DFT results

Crystal & Symmetry & Case & Functional & Remark & Result \\
\hline
ligand redistribution TaHBr4(g) + SiH4(g) → TaH2Br3(g) + SiH3Br(g) & - & - & transition-state theory with Eckart tunneling on ωB97M-V//ωB97X-D3(BJ) & not checked against measurements & log₁₀ of the rate coefficient in cm³ molecule⁻¹ s⁻¹ at 100 °C in the high-pressure limit -25.4; log₁₀ of the rate coefficient in cm³ molecule⁻¹ s⁻¹ at 200 °C in the high-pressure limit -22.9; log₁₀ of the rate coefficient in cm³ molecule⁻¹ s⁻¹ at 300 °C in the high-pressure limit -21.3; log₁₀ of the rate coefficient in cm³ molecule⁻¹ s⁻¹ at 400 °C in the high-pressure limit -20.1 \\
a-InGaZnO (In:Ga:Zn = 1:2:1) & - & Ga atom (neighbours O at 1.86, 1.90 and 1.93 Å; H at 1.54 Å; nearest metal Ga at 3.21 Å; 1.54 Å from the defect) at interstitial H (charge -1; as H on metal; nearest metals Ga at 1.5 Å, Ga at 2.6 Å, Ga at 2.8 Å, Ga at 3.4 Å and Zn at 3.4 Å) & r2SCAN meta-GGA & not checked against measurements; a learned potential made the glass; usually not the lowest form at this charge; includes a lasting rearrangement of the glass; without the cell's charged background, about 0.2 eV higher per unit of positive charge; with the core hole its sign may differ & initial-state Ga 1s core-level shift (CLS) from the mean Ga binding energy in the defect-free film 0.00 eV; ΔE_B(Ga 1s, initial state) with respect to the same site in the defect-free cell -0.22 eV \\
inward diffusion of oxygen at the Si-terminated (10-11) face of hexagonal MoSi2 & - & O coverage 5.6 nm⁻² (4 per cell), least strongly bound atom, lowest-energy adsorption site → lowest-energy subsurface site (depth ≤ 2.15 Å), others stay on the surface & BEEF-vdW on rescaled rev-vdW-DF2 geometries & not checked against measurements; the saddle leads to a state with a displaced host atom & overall ΔE‡ (no ZPE correction) 2.11 eV \\
wurtzite aluminum nitride & P63mc, no. 186 & substitutional P on the Al site, spin state with total moment 0 μB for defect charge 0 and 1 μB for defect charge -1 & r²SCAN + one-dimensional multiphonon theory with HSE06 coupling & one charge is never the lowest (negative U); such values missed their lab check badly, and real capture can be far faster & direct multiphonon electron capture cross-section at 300 K, charge state 0 8.5e-18 cm² \\
adsorbate-free β-phase Ga2O3(010) & - & ordered monolayer of the amine C8H19N (R-NH2 → RNH2*, R = octyl), 1.46 molecules per square nanometre, with 1 in the computational cell & r²SCAN+rVV10 on rev-vdW-DF2 geometries & this kind of calculation missed its lab check; such changes were mostly too negative & work function change upon coating (vacuum level shift, no band bending) -1.14 eV \\
corundum (aluminum oxide) & - & substitutional Au on the Al site, spin state with total moment 2 μB for defect charge 0 and 1 μB for defect charge -1 & r2SCAN meta-GGA & such energies were too low in their lab check & E_em^vert (e⁻ capture, initial q = 0) 2.72 eV; vertical photoionization energy for electron emission from charge state -1 5.35 eV; vertical emission energy for radiative capture of a hole by the defect in charge state -1 1.80 eV; vertical optical ionization energy, hole to the valence band, initial charge state 0 4.43 eV \\
isolated Y adatom on single-layer WSe2 & - & - & DFT (PBEsol) & the same calculation in r2SCAN+rVV10 missed its lab check on barriers; a closer site of lower spin may have been missed; assumes that the spin changes freely along the path & lowest hopping diffusion barrier 0.602 eV \\
cubic zinc sulphide & - & interstitial N atom, ground-state configuration along the migration path & HSE06 hybrid DFT & a rival form or path lies close; not checked against measurements & lowest of the three principal elastic dipole components, charge -1, Fermi level pinned to the VBM (positive = lattice dilation) 2.3 eV; P_2 (principal elastic dipole components ordered P_1 ≤ P_2 ≤ P_3, positive = expansive), q = -1, E_F = E_VBM 5.1 eV; highest elastic dipole principal value for the defect with charge -1, Fermi level at the top of the valence band (expansion positive) 9.4 eV \\